DFT-r2SCAN run on ScAu2Ga (space group Cmcm) finished: DOS at E_F = 0.459 per eV per atom
r²SCAN+rVV10 run on CsK2In2AlSe6 (space group I4cm) finished: G = 15 GPa, Young's modulus (Y) = 39 GPa